DFT results

DD-r2SCANH run on yttrium scandium indium nitride (Y₃Sc₂InN₆) (No. 8), La_Y (site 2 of 3), sublattice concentration 1/6 finished: computed widest gap near the Fermi level = 1.740 eV, computed gap between filled and empty levels = 1.740 eV
rev-vdW-DF2 run on Mg-Sc-Ir compound MgSc₂Ir (No. 123) (remark: doubtful) finished: mean Fermi velocity = 3.816 10⁵ m/s
rev-vdW-DF2 run on ZrNbGe₂Sb₂ (No. 99) finished: density of states within about 0.4 eV of the Fermi level = 0.330 states/eV per atom
r²SCAN run on Ti-Ni compound Ti₂Ni (No. 227), Ge_Ni, sublattice concentration 1/8 finished: substitution energy = -0.58 eV
r2SCAN+SOC run on CV₂ (No. 164), Ag_V, sublattice concentration 1/18 finished: density of states within about 0.4 eV of the Fermi level = 0.521 states/eV per atom
PET-MAD-S 1.6 (machine-learned potential) run on Hg2SeTe (P-4m2), Br substituting for Se, 1 in 8 finished: substitution energy = -0.64 eV
r2SCAN+rVV10 run on Ru-Pt-Ni-Al compound Ru₂PtNiAl₄ (No. 123), (110) facet, d_slab = 6.4 Å finished: work function = 4.92 eV
SevenNet-l3i5 (machine-learned potential) run on Hf-Zr-Ga compound HfZr₂Ga₂ (No. 127) finished: elastic constant C44 = 34.65 GPa, Poisson's ratio (Hill average) = 0.380, longitudinal speed of sound in a polycrystal = 4.454 km/s, transverse speed of sound in a polycrystal = 1.960 km/s, elastic Debye temperature = 242.9 K